DFT-r2SCAN predicts that Mg3MoO6 (space group R-3) has a crystallographic density Dx of 4.07 g/cm^3, an E_compound − E_competing phases of 61 meV per atom and a cohesive energy of 5.40 eV per atom.
DFT-r2SCAN predicts that Pr2InN (space group Cmcm) has a crystallographic density Dx of 7.25 g/cm^3, an E_compound − E_competing phases of 47 meV per atom and a DOS at the Fermi level of 0.49 per eV per atom.
derived from the Bethe-Salpeter equation (on r2SCAN's bands, from G0W0's gap), with any spin-orbit correction predicts that alpha-Si3N4 has an optical gap (first bright exciton, SOC-corrected) of 6.89 eV.
r2SCAN with independent particles and HSE06's gap, at 589 nm gives GaAlN2 (space group Pmc21, orthorhombic) an optical birefringence at λ = 589 nm (provided ħω is below the direct bandgap) of 0.034 and a n at 589 nm (for ħω < direct Eg) of 2.15.
r2SCAN+rVV10 gives NdMg5Sb4 (space group P-3m1) (remark: 4f moments left out) a total magnetic moment per atom of 0.0 Bohr magnetons per atom.
AMSET without the carriers' screening of phonons (r2SCAN's bands fitted to HSE06's, with spin-orbit coupling) gives Bi2Te3 (space group R-3m, rhombohedral) a S (AMSET, p = 10¹⁹ cm⁻³, T = 600 K) of 182 uV/K, a polar optical phonon scattering rate of holes in the pure crystal at 600 K of 84.5 per ps, a polar optical phonon (POP) fraction of intrinsic hole scattering at 600 K of 68 % and an AMSET electrical conductivity at 600 K for a hole concentration of 10¹⁹ cm⁻³ of 239 S/cm.
DFT-r2SCAN gives Sc3Ni4Ge2Si2 (space group Immm, orthorhombic) an elastic shear modulus of 88 GPa and an elastic modulus of 220 GPa.
r2SCAN+U gives CaCo2O4(100) surface (space group Pmmn, orthorhombic) (treated as non-magnetic) a surface energy σ of 2.2 J/m².